TaN [P-6m2], free-standing 1.3 nm thick (0001) film, 9 atomic layers, both faces Ta-terminated, with 6.7 Cl atoms/nm² adsorbed in an ordered layer on the top face, 300 K, current along [11-20] by RPBE on rescaled r2SCAN geometries (remark: not checked against measurements; a slightly lower magnetic state may exist; the adsorbed atoms are so close that they probably repel and overlap) -> ballistic conductance per unit width at E − E_F = -0.2 eV 7.02 G₀/nm, ballistic conductance per unit width at E − E_F = -0.1 eV 6.09 G₀/nm, ballistic conductance per unit width at E − E_F = +0.1 eV 3.77 G₀/nm, ballistic conductance per unit width at E − E_F = +0.2 eV 3.24 G₀/nm